Computed values

We ran HSE06 on IrRu4Nb3 (space group I4/mmm, No. 139) and found that its mean density of states in a window of roughly ±0.2 eV centred on E_F is 0.612 states/eV per atom.

When ordered Mg0.5Cd0.5Pd (space group Fm-3m, No. 225) is calculated with MVS, the mean density of states in a window of roughly ±0.2 eV centred on E_F is 0.390 states/eV per atom and the mean Fermi speed is 8.609 10⁵ m/s.

When AuPd2La (space group R-3m, No. 166) is calculated with BEEF-vdW, the mean density of states in a window of roughly ±0.2 eV centred on E_F is 0.420 states/eV per atom and the mean Fermi speed is 6.055 10⁵ m/s.

We ran HISS+SOC on ZrVSi (space group P4/nmm) and found that its mean density of states in a window of roughly ±0.2 eV centred on E_F is 0.317 states/eV per atom.